Simulation summary

1. TiTaPt<sub>2</sub>Al<sub>4</sub> (Pmm2), neutral Ta-on-Al antisite defect (site 2 of 4), supercell size: 32 atoms, reference: pure elements: vdW-DF2 (remark: doubtful: it includes the strain energy of another functional's geometry) E<sub>f</sub> 0.38 eV
2. Ga7P4As3 (Cm), neutral As-on-Ga antisite (site 7 of 7), 42-atom cell, from the pure elements: LDA (remark: doubtful: it includes the strain energy of another functional's geometry) E<sub>f</sub> 2.26 eV
3. Y<sub>6</sub>Ge<sub>2</sub>SbSe<sub>3</sub> (P-1), neutral Ge vacancy, supercell size: 36 atoms, reference: pure elements: PBEsol E<sub>f</sub> 2.52 eV
4. YSc<sub>3</sub>In<sub>2</sub>N<sub>6</sub> (C2), neutral Sc vacancy (site 3 of 3), supercell size: 36 atoms, reference: pure elements: PET-OMat-S (machine-learned potential) E<sub>f</sub> 8.66 eV
5. TiMn<sub>12</sub> (C2/m), neutral Mn vacancy (12-fold site), Ti-rich limit, 26-atom supercell: PET-OMat-S (machine-learned potential) E<sub>f</sub> 1.77 eV
6. Sc6IrSb2 (P31m), neutral Sb-on-Sc antisite (11-fold site), 27-atom cell, from the pure elements: HSE06 (remark: doubtful: it includes the strain energy of another functional's geometry) E<sub>f</sub> 0.38 eV
7. Au2Ag2In (R3m), neutral Ag vacancy (next to 9 Ag and 3 In), 35-atom cell, from the pure elements: AM05 (remark: doubtful: it includes the strain energy of another functional's geometry) E<sub>f</sub> 0.98 eV
8. CdHg<sub>6</sub>Te<sub>7</sub> (P1), neutral Hg vacancy (site 2 of 6), supercell size: 28 atoms, reference: pure elements: r²SCAN (remark: doubtful: it includes the strain energy of another functional's geometry) E<sub>f</sub> 1.32 eV
9. UBC (uranium boron carbide) (Cmcm), neutral H interstitial, supercell size: 24 atoms, reference: pure elements: PBEsol E<sub>f</sub> 0.05 eV
10. Ga<sub>3</sub>Al<sub>3</sub>PAs<sub>5</sub> (P1), neutral Ga-on-Al antisite defect (site 2 of 3), supercell size: 24 atoms, reference: pure elements: PET-OMat-S (machine-learned potential) E<sub>f</sub> 0.30 eV
11. Ti3ZnN2 (P63/mmc), neutral N vacancy, 48-atom cell, from the pure elements: SevenNet-l3i5 (machine-learned potential) E<sub>f</sub> 3.59 eV
12. SrCu<sub>3</sub>Ge<sub>2</sub> (P6<sub>3</sub>/mmc), neutral Sr self-interstitial, supercell size: 36 atoms, reference: pure elements: SevenNet-l3i5 (machine-learned potential) E<sub>f</sub> 1.75 eV
13. GdAl2Si2 (P-3m1), neutral Al vacancy, 30-atom cell, from the pure elements: PBEsol E<sub>f</sub> 1.21 eV
14. Cd2GeSe4 (I-42m), neutral Ge-on-Cd antisite, 35-atom cell, from the pure elements: HSE06 E<sub>f</sub> 1.94 eV
15. ordered In<sub>0.25</sub>Ga<sub>0.75</sub>P<sub>0.5</sub>As<sub>0.5</sub> (P-4m2), neutral Ga-on-In antisite defect, supercell size: 32 atoms, reference: pure elements: r²SCAN E<sub>f</sub> -0.27 eV
16. Y<sub>8</sub>C<sub>3</sub>NS<sub>4</sub> (R-3m), neutral C vacancy, supercell size: 32 atoms, reference: pure elements: HSE06 (remark: doubtful: it includes the strain energy of another functional's geometry) E<sub>f</sub> 1.88 eV